Task: estimate the r2SCAN+rVV10 result for the reaction F* + aniline → NHPh* + HF on amorphous Si3N4 surface with 4.3 F atoms and 4.3 NH groups per nm² (slab cell with a surface area of 1.16 nm²) (remark: this method missed its lab check on barriers; its edge-sharing tetrahedra may be unusually reactive; one patch of a glass that a learned potential made; the slab has a lower form).
Answer: energy barrier with respect to the adsorbed state 1.60 eV and apparent barrier (transition state vs. separated reactants) 0.68 eV

Q: What does DFT (LDA) give for perovskite LaLuO3 ((001) film at -1% biaxial strain, space group P21/m, pseudocubic axes a ≤ b) (remark: the same calculation in r2SCAN+rVV10 missed its lab check; r2SCAN+rVV10 missed a lab check of how strain shifts anatase's soft mode)?
A: The soft TO mode frequency for E ∥ a is 135 cm-1, the soft-mode frequency along the b axis is 92 cm-1, the soft-mode frequency (E ∥ c) is 135 cm-1, the relative weight of the soft mode in the phonon part of the permittivity (E ∥ a) is 0.20, the relative contribution of the soft mode to the lattice dielectric constant along b is 0.32 and the proportion of the ionic dielectric response along c arising from the soft phonon is 0.19.

Q: What does rev-vdW-DF2 give for W(CO)6 adsorbed on bare RuAl(110) (coverage 1.00 per nm², reacted: split into WC4O4 (on Al and Ru) and 2 × CO (on Ru), 2 W-C bonds opened) (remark: the same calculation in r2SCAN+rVV10 missed its lab check; other products may be lower)?
A: The ΔE_ads, reactive, from the gas phase (exothermic < 0) is -4.41 eV.

Q: What does r2SCAN+rVV10//rev-vdW-DF2 give for the reaction 4/3 RuAl(s) + RuCl4(g) → 4/3 AlCl3(s) + 7/3 Ru(s) (remark: this method missed its lab check, putting depositions too far uphill)?
A: The reaction energy without zero-point or thermal corrections is -6.05 eV, the reaction free energy at 200 °C with each gas at 1 bar is -4.88 eV, the reaction free energy at 300 °C with each gas at 1 bar is -4.65 eV and the reaction free energy at 400 °C with each gas at 1 bar is -4.42 eV.

Task: estimate the HISS result for nitrogen substituting for oxygen in amorphous indium gallium zinc oxide (In:Ga:Zn = 10:1:1) (for E_F at the conduction band minimum and ½N2 and ½O2 reservoirs, at the oxygen site formerly bound to gallium at 1.84 and 1.86 Å and zinc at 1.94 Å) (remark: a learned potential made the glass; not checked against measurements, and a related check on crystals missed; a single hole may be bound too weakly; one site in one model; includes a lasting rearrangement of the glass).
Answer: charged-state formation energy (q = 0) 4.25 eV

Task: estimate the PBEsol on HSE06 geometries result for Mg_Hf in ordered Hf0.5Zr0.5O2 (No. 7) (polar orthorhombic phase, Hf and Zr in alternate (001) planes, charge -1, spin 1/2, about C1 symmetry, nucleus: Zr with 7 O at 2.01 to 2.28 Å, 2.28 Å from the atom with the most spin) (remark: the isotropic part lacks core polarization).
Answer: Zr-91 spin-dipolar hyperfine constant A_dip (A∥ = A_iso + 2A_dip) 0.31 MHz

Q: What does r2SCAN-D4//ωB97X-D3(BJ) give for the gas-phase ligand exchange RhF6 + Si2H6 → RhHF5 + SiH3SiH2F (remark: not checked against measurements; a species has a lower, rearranged form)?
A: The H(products) − H(reactants) at 298 K is -134.3 kJ/mol.

Task: estimate the RPBE//rev-vdW-DF2 result for scission of surface-bound Si(CH3)2(OH) into surface-bound Si(CH3)(OH) and CH3 on Mo(110) (remark: not checked against measurements).
Answer: surface reaction energy ΔE, each adsorbate in its own cell -0.17 eV

Task: estimate the PBEsol on r2SCAN+rVV10 geometries result for an unsupported (011) nanosheet comprising 8 cationic layers of orthorhombic Pca21-HfO2 (polar axis [001], H2O-covered surfaces (3 H2O/37 Å² each)) (remark: not checked against measurements; sensitive to the arrangement of H).
Answer: vacuum level (VL) offset of the +P face with respect to the −P face -2.26 eV

Task: estimate the RPBE//r2SCAN+rVV10 result for the reaction O-H* + Ru(EtCp)(dmpd) → O-Ru(EtCp)* + Hdmpd (first ligand exchange; dmpd = 2,4-dimethylpentadienyl) on hydroxylated α-Al2O3 substrate, (0001) face, bridging OH site density 15.3 nm⁻² (lateral cell area of 1.37 nm²) (remark: r2SCAN+rVV10 missed its lab check on barriers; a higher saddle may lie on the way; a lower path may exist; the saddle covers only part of the step).
Answer: activation energy with respect to the adsorbed reactant 3.45 eV, apparent activation energy (TS relative to the separated reactants) 3.75 eV and energy barrier of the reverse surface reaction, from adsorbed products 0.61 eV

Task: estimate the DD-r2SCAN result for interstitial Pt in 4H-SiC (P63mc) (in its lowest form at each charge) (remark: not checked against measurements).
Answer: defect relaxation volume in charge state +2 at E_F = E_VBM 21.1 Å³, ΔV_rel (q = +2, E_F = E_C) 22.0 Å³, biaxial strain coefficient of the formation energy ((001) plane, tensile strain positive) in charge state +2, Fermi energy at the valence-band maximum -625 meV/%, strain sensitivity of the defect formation energy under [100] uniaxial tensile stress, signed minimum over orientations (q = +2, Fermi level at VBM) -263 meV/% and maximum strain derivative of the defect formation energy over orientations, uniaxial tension along [100], charge state +2, Fermi level at the VBM -243 meV/%

Task: estimate the r2SCAN+rVV10 result for the reaction MoO2Cl2 → MoOCl2* + O* (dissociative adsorption) on bare W(110) (1.13 nm² cell) (remark: a structure isn't fully relaxed; the saddle covers only a later part of the step).
Answer: ΔZPE‡ from the initial state of the path -0.01 eV and zero-point energy correction to the transition-state energy relative to the separated reactants -0.01 eV

Task: estimate the HSE06 on r2SCAN geometries result for an O atom (neighbours Zn at 1.89 Å (which has 4 O), Zn at 1.90 Å (4 O), In at 2.08 Å (5 O); 3.85 Å from the defect) at an O vacancy holding one H (charge -1; as H on metal; the missing O was bonded to 3 In and 1 Ga; nearest metals Ga at 2.0 Å, Ga at 2.2 Å, In at 2.3 Å, In at 2.3 Å and In at 2.9 Å) in amorphous-phase InGaZnO4 (remark: such values missed their lab check; a learned potential made the glass; metals trap two of the electrons, and in HSE06 such forms are almost never as stable as charge +1; includes a lasting rearrangement of the glass).
Answer: ¹⁷O quadrupolar coupling constant C_Q 5.77 MHz and η_Q 0.38

Q: What does DFT-r2SCAN give for an extra Mg atom in amorphous TiSi (relaxed from the largest voids, mean over sites) (remark: not checked against measurements; a learned potential made the glass)?
A: The formation energy in the Mg-rich limit (bulk Mg reference) is 1.09 eV.

Q: What does DFT-PBEsol give for orthorhombic Hf0.5Zr0.5O2 (Pbcn, nonpolar) doped with 6.25 cation% Ga and 3.12 anion% F (fully relaxed Hf15Zr15Ga2O62F2 supercell, one special quasi-random structure) (remark: not checked against measurements)?
A: The energy relative to the polar o-phase (Pca2_1) is 71.5 meV per formula unit.

Task: estimate the DFT-r2SCAN result for fcc-Cu(110) + 1 O adatom/cell (simulation cell covering 108 Å² of surface) (remark: not checked against measurements).
Answer: fraction of reflected electrons with conserved in-plane wavevector 0.67 and interband share of electron reflection 0.00